## α-cristobalite SiO2(101) with 4.9 single silanols per nm², band of the Mo-N stretch of N bonded to two C and Mo (one mode per cell) at the reacting site after the step O-H* + Mo(NtBu)2(NMe2)2 → O-Mo(NtBu)2(NMe2)* + HNMe2, 1.6 nm² cell
rev-vdW-DF2 results
remark: not checked against measurements; the product may have lower forms
IR intensity per cell with the field normal to the surface: 0.0 km/mol